Within ωB97M-V//ωB97X-D3(BJ), the gas-phase dissociation PMe2(NEt2) → PMe2 + NEt2 (remark: not checked against measurements) is found to have an energy required to break the bond at T = 0 K of 2.95 eV.

Within ωB97M-V//ωB97X-D3(BJ), the gas-phase dissociation AlBr3(py) → AlBr3 + pyridine (py: pyridine) (remark: not checked against measurements) is found to have an energy required to break the bond at T = 0 K of 1.71 eV.

Cl atom loss from gaseous NbOCl3 to form NbOCl2 was studied in CCSD(T)//ωB97X-D3(BJ) (remark: not checked against measurements; some of this molecule's thresholds have a large triples correction), where its energy required to break the bond at T = 0 K equals 4.46 eV.

Within B2GP-PLYP-D3(BJ)//ωB97X-D3(BJ), the gas-phase dissociation TeEt2 → TeEt + C2H5 (remark: not checked against measurements) is found to have an energy required to break the bond at T = 0 K of 2.09 eV.

Within B2GP-PLYP-D3(BJ)//ωB97X-D3(BJ), F atom loss from gaseous CF3COOH to form CF2C(O)OH (parent molecule: trifluoroacetic acid) (remark: not checked against measurements) is found to have an energy required to break the bond at T = 0 K of 4.96 eV.

Within PBE0-D3(BJ)//ωB97X-D3(BJ), the gas-phase dissociation V(NMe2)2 → V(NMe2) + NMe2 (remark: not checked against measurements) is found to have an energy required to break the bond at T = 0 K of 3.07 eV.

Within PBE0-D3(BJ)//ωB97X-D3(BJ), the gas-phase dissociation RhCp(NH3) → RhCp + NH3 (remark: not checked against measurements) is found to have an energy required to break the bond at T = 0 K of 1.05 eV.

Within r²SCAN-D4//ωB97X-D3(BJ), the gas-phase dissociation GeH2Ph → GeH2 + Ph (remark: not checked against measurements) is found to have an energy required to break the bond at T = 0 K of 2.67 eV.

gas-phase MgH(OH) fragmentation yielding MgH and OH was studied in ωB97M-V//ωB97X-D3(BJ) (remark: not checked against measurements), where its energy required to break the bond at T = 0 K equals 4.77 eV.

Within PBE0-D3(BJ)//ωB97X-D3(BJ), F atom loss from gaseous WF5(NH2) to form WF4(NH2) (remark: not checked against measurements) is found to have an energy required to break the bond at T = 0 K of 4.30 eV.

Within PBE0-D3(BJ)//ωB97X-D3(BJ), H atom loss from gaseous CHFClI to form CFClI (remark: not checked against measurements) is found to have an energy required to break the bond at T = 0 K of 3.87 eV.

Within PBE0-D3(BJ)//ωB97X-D3(BJ), the gas-phase dissociation Zr(MeCp)2Me(OMe) → Zr(MeCp)Me(OMe) + MeCp (remark: not checked against measurements) is found to have an energy required to break the bond at T = 0 K of 3.79 eV.